Computed values

At the HISS level, the Cl-decorated V_S near the interface between amorphous Al2O3 and monolayer MoS2 (1.5 Å into the monolayer MoS2 from interface 1) (remark: one site in one model; one charge is only metastable; a broken-symmetry spin state; the same calculation in HSE06 missed its lab check) shows a thermodynamic charge transition level ε(-1/-2) relative to the valence band maximum of monolayer MoS2 of 2.41 eV.